First-principles data

With PET-OMAD-S (machine-learned potential), we obtain for Al₃Rh (Pm3̄m) a bulk modulus K of 136 GPa.
Calculations on Si (at 4 gigapascals) with DFT-PBEsol yield a bulk modulus K of 110 GPa. In experiments on Si (cubic diamond, Fd-3m) at ambient pressure, the bulk modulus is 98 GPa (298 K).